Formula; Space group; Functional; Remark; ΔH_mix relative to Sc4InAl3N8 (P2/m) and Sc4InGa3N8 (P2/m) [meV per atom]
ordered Sc0.5In0.125Al0.125Ga0.25N; P2/m, no. 10; GGA-PBEsol; doubtful: the cell and its end members may not have kept one structure; 1.976